We ran PBEsol + Boltzmann transport with a constant mean free path on CaCdGe in P-62m (r2SCAN structure) (remark: the same calculation in r2SCAN missed its lab check) and found that its apparent carrier conc. n_Hall at 295 K (from magnitude of avg. RH) is 0.130 ×10²² cm⁻³ and its Hall mobility at 295 K normalized to a 1 nm mean free path is 4.54 cm²/(V s).
We ran r2SCAN + Landauer transport on the Σ7 (321) twin boundary in B20 CoSi (remark: this method missed its lab check on pure metals' clean boundaries; sensitive to the cell, as the crystal has few channels; may not be converged) and found that its spin-up resistance-area product is 63.4 fΩ m² and its spin-down resistance-area product is 80.2 fΩ m².
We ran r2SCAN-D4//ωB97X-D3(BJ) on the gas-phase ion-pair formation e⁻ + Hdmap → CH2NMe2⁺ + CH3CHOH⁻ + e⁻ (parent molecule: 1-dimethylamino-2-propanol) (remark: not checked against measurements) and found that its thermodynamic threshold (T = 0 K) is 9.16 eV.
When an In atom (with a share of the trapped electrons; neighbours O at 2.15, 2.23 and 2.29 Å; nearest metal Zn at 2.72 Å; 3.75 Å from the defect) at interstitial H (charge -1; as a hydroxyl; nearest metals Zn at 2.5 Å, In at 2.6 Å, In at 2.7 Å, In at 3.4 Å and In at 3.6 Å) in amorphous In-Ga-Zn oxide (In:Ga:Zn = 10:1:1) is calculated with DFT-r2SCAN (remark: a learned potential made the glass; it may ionize in a larger cell; metals trap two of the electrons, and in HSE06 such forms are almost never as stable as charge +1; includes a lasting rearrangement of the glass), the number of s electrons gained within the atom's sphere on introducing the defect is 0.27.
We ran r2SCAN+rVV10 on the etch step (*NH)2(*O)SiF + H2O(g) → (*NH)(*O)SiF(OH) + *NH2 (H2O breaking the Si-N back bond) on a-Si2N2O with coverages of 1.7 nm⁻² for NH2, 3.4 nm⁻² for OH and 3.4 nm⁻² for NH (at the Si that starts bonded to F at 1.59, O at 1.64, N at 1.69 and N at 1.71 Å, whose 1.71 Å bond breaks, 1.18 nm² cell) (remark: not checked against measurements; one patch of a glass that a learned potential made; one site of one small amorphous model; the surface is metastable, as it has a lower form) and found that its E_ads = E(surface + reactant) − E(surface) − E(reactant) is -0.59 eV.
When the reaction [C3H7O]* + MoCl5 → Cl* + [C3H7O]MoCl4 at a full inhibitor layer of isopropanol (bound by iPrOH + OH* → C3H7O* + H2O; 3.6 per nm²), less one molecule per cell, on amorphous Al2O3 with 7.2 OH/nm² (1.11 nm² cell, gas at 10 Pa) is calculated with transition-state theory on HSE06-D3(BJ)//r2SCAN+rVV10 (remark: not checked against measurements; an unconfirmed saddle; one patch of a glass that a learned potential made; the slab has a lower form; with estimated vibrations), the log10 of the site-normalized net reaction rate in s⁻¹ at 250 °C, with competing channels neglected is 4.1, the log10 of the site-normalized net reaction rate in s⁻¹ at 400 °C, with competing channels neglected is 3.7 and the log10 of the site-normalized net reaction rate in s⁻¹ at 550 °C, with competing channels neglected is 2.8.
When polar orthorhombic (Pca21) HfO2 ((111) film at -3% biaxial strain, lowest unconstrained path found for polarization reversal in 32 formula units) is calculated with DFT-r2SCAN (remark: not checked against measurements; the path passes a structure below both polar states), the ferroelectric switching energy barrier is 22.5 meV per formula unit.
When the reaction WH(Cp)* → W(Cp)* + H* on W(110) is calculated with r2SCAN+rVV10//rev-vdW-DF2 (remark: this method puts whole depositions too far uphill), the reaction energy relative to isolated adsorbed species, without coadsorbate interactions is 0.15 eV.
When Al in Fm-3m, no. 225 (in shear on (111) along [1-10], other stresses relaxed) is calculated with DFT-r2SCAN, the bond length d of the most stretched Al–Al pair at a shear strain of 0% is 2.820 Å, the bond length d of the most stretched Al–Al pair at a shear strain of 1.4% is 2.836 Å, the bond length d of the most stretched Al–Al pair at a shear strain of 3.5% is 2.863 Å, the bond length d of the most stretched Al–Al pair at a shear strain of 7% is 2.912 Å, the bond length d of the most stretched Al–Al pair at a shear strain of 10.5% is 2.970 Å and the bond length d of the most stretched Al–Al pair at a shear strain of 14% is 3.036 Å.
We ran DFT-HSE06 on substitutional Hf on the Al site in wurtzite AlN (with the pure elements as reservoirs) (remark: a lower state may be missing; a hybrid suits this metal reservoir poorly; not checked against measurements) and found that its defect formation energy at mid-gap is 0.67 eV, its most stable charge state with the Fermi level at midgap is 1 e, its defect formation energy at the valence band maximum (q = +1) is -2.13 eV, its defect formation energy at the valence band maximum (q = 0) is 2.81 eV and its defect formation energy at the valence band maximum (q = -1) is 8.37 eV.
When the gas-phase reaction CH3C(CH3)2CH3 → CH3C(CH2)(CH3)CH3 + H is calculated with RPBE//PBE0-D3(BJ) (remark: not checked against measurements), the molar reaction enthalpy at 298 K is 400.1 kJ/mol.
We ran DFT-r2SCAN on Co hopping between interstitial positions in HfN in Fm-3m, no. 225 and found that its Bader charge on Co at the saddle point is -0.01 e, its μ(Co) at the transition state is 0.0 μB, its relaxation volume ΔV_rel at the transition state is 15.9 Å³, its shortest Co–N separation in the transition-state geometry is 1.90 Å and its shortest Co–Hf separation in the transition-state geometry is 2.13 Å.
We ran ωB97M-V/SMD//B3LYP-D4 on the aqueous reaction HOOCCOOH + Ta(O)(OH)2(OTa(O)(OH)2) → Ta(O)(OH)2(OC(O)(C(O)(OH))) + Ta(O)(OH)3 (undissociated molecules at 1 mol/L in pure water, no explicit solvent) (remark: checked against only a few measurements) and found that its change in Gibbs energy on reaction at 25 °C is 17.0 kJ/mol and its ΔE_rxn (electronic) is 23.8 kJ/mol.
When a Si atom (in C6H16NSi; bonded to N and 2 C, and to O of the surface) of the adsorbed product of the step O-H* + SiMe3(NEt2) → O-SiMe2(NEt2)* + CH4 on amorphous SiO2 with 4.1 OH groups/nm² (coverage 0.69 per nm²) is calculated with r2SCAN ΔSCF on r2SCAN+rVV10 geometries (remark: its lab check passed, but had no case like this; one small patch, and a learned potential made the glass; the surface is metastable, as it has a lower form; the product may have lower forms), the Si 2p3/2 BE (vs. E_vac of the adsorbate-free surface, one-point calibration to experiment) is 106.96 eV, the Si 2p3/2 chemical shift referenced to the substrate's own Si 2p3/2 line is -1.90 eV, the initial-state contribution to the substrate-referenced silicon 2p3/2 binding-energy shift is -1.67 eV and the relaxation contribution to the Si 2p3/2 chemical shift with respect to the substrate peak is -0.23 eV.
We ran rev-vdW-DF2 on cyclo[C(CHCH3)CHCHCHCH]/CsCl-type RuSi(110) (Ru/Si termination) and found that its ZPE change on adsorption is 0.02 eV, its net atoms-in-molecules (AIM) charge of the adsorbate is -0.25 e, its work function change upon adsorption at one adsorbate per 0.97 nm² is -0.95 eV and its upper end of the adsorbate's harmonic vibrational spectrum is 3117 cm-1.
We ran PBE0-D3(BJ)//ωB97X-D3(BJ) on the gas-phase ion-pair formation e⁻ + Ru(allyl)(CO) → Ru(allyl)⁻ + CO⁺ + e⁻ (remark: not checked against measurements; a ground state's spin is unsure; lacks the spin-orbit correction) and found that its thermodynamic threshold (T = 0 K) is 15.93 eV.